Simulation summary

## Pb2ZrTiO6 (R3m), Co on Zr's site
DFT-r2SCAN results
number of unpaired electrons (q = +3): 0.0
number of unpaired electrons (q = +1): 2
number of unpaired electrons (q = 0): 1
number of unpaired electrons (q = -2): 3
number of unpaired electrons (q = -3): 2

## reaction Al(N(CH3)2)2(iPr-amd)* → Al(N(CH3)2)2* + iPr-amd* on Al-terminated Ni2Al3(10-11), iPr-amd: N,N'-diisopropylacetamidinate
rev-vdW-DF2 results
remark: this method puts whole depositions too far uphill
energy change of the surface reaction, each species adsorbed on its own: -0.82 eV

## O-precovered Ru(0001) (0.25 ML, hcp sites, 2×2), C atom (bonded to H, 2 C and Ni; one of 4 alike) of intact adsorbed NiCp2, 0.99 nm⁻² coverage
PBEsol ΔSCF on r²SCAN+rVV10 geometries results
remark: not checked against measurements; partly dissociated, with a bond stretched by over 18%
XPS chemical shift of C 1s vs. C bonded to 4 H in CH₄(g) (adsorbate-free surface work function added): -1.83 eV

## α-quartz GeO₂ (P3₁21), vanadium at the Ge position
DFT-HSE06 results
remark: this method missed its lab check
maximum stable charge state, q_max: 1 e
minimum stable charge state: -1 e

## rearranged form of amorphous SiO2 with OH, one impact of a neutral 25 eV Ar atom, incident along the normal, on a line that passes 1.06 Å from O 2.2 Å below the top and 1.50 Å from Si 2.4 Å below the top, slab at 0 K, at the moment of the greatest force on the projectile
PBEsol on r²SCAN geometries results
remark: not checked against measurements; one trajectory, not a mean; a learned potential made the glass
system potential energy measured from that of the unperturbed target and the free projectile: 7.13 eV

## dangling bond on a Si atom bonded to three N, with Cl added, near the interface of Si₃N₄ on the polar orientations of Al₀.₂₅Ga₀.₇₅N, 1.0 Å from the N-face Al₀.₂₅Ga₀.₇₅N (0001̄) interface (interface 2) into the amorphous Si₃N₄
DFT-HSE06 results
remark: one site in one model
net spin moment of the cell at charge 0: 0.00 Bohr magnetons
d(Cl–Si), shortest bond of the Cl atom, q = 0: 2.056 Å
IAO charge of the Cl atom, charge state 0: -0.23 e

## Bi diffusion along the Σ5 (210)[001] symmetric tilt grain boundary in fcc Ir
DFT-r2SCAN results
remark: this method missed its lab check
activation energy for migration of the Bi–vacancy pair on Ir sites along [001]: 3.09 eV
activation energy for migration of the Bi–vacancy pair on Ir sites along [12̄0]: 3.48 eV
Em of the Bi interstitial/interstitialcy along [001]: 2.39 eV
Em of the Bi interstitial/interstitialcy along [12̄0]: 2.39 eV

## amorphous phase of In-Ga-Zn-O with 2:3:1 cation stoichiometry, O atom (of those within 4 Å) whose 1s level changes most at an O vacancy (charge 0)
LAK ΔSCF on r²SCAN geometries results
remark: not checked against measurements; a learned potential made the glass; some sites may ionize in a larger cell; some sites include a lasting rearrangement of the glass
mean O 1s binding-energy shift of the 3 sites coordinated by 3 In and 1 Zn, referenced to the mean for O in the defect-free film: -0.46 eV
mean O 1s binding-energy shift of the 5 sites coordinated by 1 In and 2 Ga, referenced to the mean for O in the defect-free film: -0.21 eV
average O 1s binding energy shift of the 4 O atoms coordinated by 1 In, 1 Ga and 1 Zn, with respect to the O average in the defect-free film: -0.48 eV

## 2H-MoTe2 (P63/mmc), Fe on Mo's site
r²SCAN+rVV10 with HSE06 band edges results
remark: a further charge may be stable; this method missed its lab check
maximum stable charge state, q_max: 1 e
minimum stable charge state: -1 e

## wurtzite AlN (P63mc), Li on Al's site next to a vacancy of N, charge +2, spin 1/2, about Cs symmetry
PBEsol on HSE06 geometries results
net unpaired spin on all aluminum atoms combined: 0.02 electrons
net unpaired spin on all lithium atoms combined: 0.03 electrons
net unpaired spin on all nitrogen atoms combined: 0.95 electrons

## the reaction Ni(Me-amd)2* + H* → Ni(Me-amd)* + HMe-amd* on Al/Ni-terminated NiAl(110) precovered with 11.0 H per nm², 1.64 nm² cell, HMe-amd: N,N'-dimethylacetamidine, Me-amd: N,N'-dimethylacetamidinate
r²SCAN+rVV10//rev-vdW-DF2 results
remark: the same calculation in rev-vdW-DF2 missed its lab check on clean surfaces' barriers; the barrier may be far too high, as the path may not begin at the reactant's lowest pose; the surface itself rearranges; the layer rearranges into a higher form than its reference, and a lower one may exist; the path's real top is probably higher; the barrier may be too low, as DFT didn't follow the whole path; a lower path may have been missed; only an estimate, as no saddle converged
activation barrier with respect to the separately adsorbed reactants: 2.80 eV

## non-crystalline InGaZnO₄, In atom (neighbours O at 2.13, 2.14 and 2.32 Å; nearest metal Zn at 2.88 Å; 2.36 Å from the defect) with the most spin in its sphere at an O vacancy holding one H (charge 0; as H on metal; the missing O was bonded to 3 In and 1 Zn; nearest metals Zn at 1.8 Å, In at 2.2 Å, In at 2.4 Å, In at 2.4 Å and Ga at 3.7 Å)
LAK on r²SCAN geometries results
remark: not checked against measurements; a learned potential made the glass; it may ionize in a larger cell; the isotropic part lacks core polarization; this form is never the stable one in HSE06
isotropic hyperfine interaction with the indium-115 nucleus: 6752 MHz
¹¹⁵In hyperfine coupling tensor principal component (smallest in magnitude): 6684 MHz
¹¹⁵In hyperfine coupling tensor principal component (intermediate in magnitude): 6686 MHz
largest-magnitude principal value of the ¹¹⁵In hyperfine tensor: 6886 MHz

## hexagonal La₂O₃ (P3̄m1), C at the La position, spin state with total moment 2 μB for defect charge +3 and 1 μB for defect charge +2
DFT-HSE06 results
remark: the same atoms are lower as another defect; from an extrapolated curve; such values missed their lab check
reorganisation energy λ for q = +3, starting at the q = +2 equilibrium geometry: 1.00 eV
Huang–Rhys factor for lattice relaxation after the charge-state change +2 → +3, evaluated in charge state +3: 36

## amorphous Ga-Zn-O with Ga:Zn = 2:1, Ga atom (bonded to 4 O; 3.14 Å from the defect) at an O vacancy (charge 0; the missing O was bonded to 3 Ga; nearest metals Ga at 1.5 Å, Ga at 1.9 Å, Ga at 2.2 Å, Ga at 3.1 Å and Zn at 3.4 Å)
DFT-r2SCAN results
remark: not checked against measurements; a learned potential made the glass; includes a lasting rearrangement of the glass; with the core hole its sign may differ
ΔEB(Ga 1s, initial state) with respect to the pristine-film Ga average: -0.19 eV
initial-state Ga 1s core-level binding energy shift relative to the same atom in the defect-free structure: -0.28 eV

## elementary step *CH₃C(CH₂)NCH → *CH₂C(CH₂)NCH + *H on the Ni/Si-terminated (010) facet of NiSi in the cell setting with b < a < c
rev-vdW-DF2 results
remark: not checked against measurements
energy change of the surface reaction, each species adsorbed on its own: 0.10 eV

## hydroxylated monoclinic HfO2(-111), with 2.3 terminal OH and 2.3 bridging OH per nm², C atom (in C16H41HfN4; bonded to 2 H, N and C; C-N 1.48 Å, C-C 1.52 Å; one of 3 alike) of reacted Hf(NEt2)4 (turned into C16H41HfN4 (with H from the slab, on O)), coverage 0.57 per nm²
r²SCAN ΔSCF on r²SCAN+rVV10 geometries results
remark: not checked against measurements; other products may be lower
core-level C 1s binding-energy shift (relative to C bonded to 2 H, N and C in gaseous Hf(NEt2)4, a mean over 8 such atoms): -0.07 eV
initial-state part of the C 1s shift (relative to C bonded to 2 H, N and C in gaseous Hf(NEt2)4, a mean over 8 such atoms): 0.86 eV
final-state (screening) part of the C 1s shift (relative to C bonded to 2 H, N and C in gaseous Hf(NEt2)4, a mean over 8 such atoms): -0.93 eV